Computed values

The recoil ejection of CuO from the surface of initially clean Cu(111) surface with O at a coverage of 9.1 × 10¹⁴ cm⁻² (kick along the outward normal to the group CuO as a whole with ligands that it shared with its neighbours, which has 6 Cu-Cu, 1 Cu-O and 2 O-Cu bonds to the surface and whose Cu lies 0.75 Å below the highest atom, 0.66 nm² cell at 0 K) was studied in r2SCAN, where its mean Bader charge of the Cu bonded to it (before the kick) equals 0.49 e and its mean Bader charge of the O bonded to it (before the kick) equals -0.99 e.